Calculated properties

Co₃Al₄ (0001) (R-3m, no. 166), 12.8 Å thin film | DFT-LDA | vacuum work function 4.46 eV
Pd₃S (1 0 0) (Cmcm, no. 63), 14.6 Å thin film | v2-sregTM | vacuum work function 4.25 eV
BaMg3Ga2 (C2/m), (100) surface, 7.7 Å film | HSE03 | vacuum work function 3.15 eV
Pd₃Ni (1 0 0) (I4/mmm, no. 139), 7.6 Å thin film | DFT-LDA | vacuum work function 5.43 eV
ZrCoGe (1 0 0) (P4/nmm, no. 129), 9.5 Å thin film | r2SCAN meta-GGA | vacuum work function 3.79 eV
Mg₇In₂Ga₂ (1 0 0) (C2/m, no. 12), 6.8 Å thin film | DFT (PBEsol) | vacuum work function 3.84 eV
CoPt₃Ni₂ (1 0 0) (C2/m, no. 12), 12.9 Å thin film | r2SCAN meta-GGA | vacuum work function 4.99 eV
ordered TiIn₀.₈Ga₀.₂ (1 1 0) (P4/mmm, no. 123), 6.2 Å thin film | DFT (PBEsol) | vacuum work function 4.17 eV
rock-salt cerium monoxide (0 0 1), 9.8 Å thin film | DFT (PBEsol) | vacuum work function 2.26 eV
TiRh₂ (1 0 0) (Cmmm, no. 65), 7.6 Å thin film | HSE06 hybrid DFT | vacuum work function 4.44 eV
ordered AlP₀.₆As₀.₄ (1 0 0) (C2, no. 5), 4.4 Å thin film | r2SCAN meta-GGA | vacuum work function 4.83 eV
Hf₃Se (1 1 0) (Cmcm, no. 63), 10.1 Å thin film | DFT (PBEsol) | vacuum work function 3.62 eV